First-principles data

crystal & case & method & largest Br-In-C2H4 angle [degrees] \\
\hline
gaseous InBr3(C2H4)⁻ & doublet, anion of: tribromo(ethylene)indium & ωB97X-D3(BJ) & 128 \\